crystal & space group & theory & remark & energy relative to the P4mm ordering [meV atom⁻¹] \\
\hline
Pb₃SnO₄ & Imma & HSE03 & doubtful: it includes the strain energy of another functional's geometry & -10.93 \\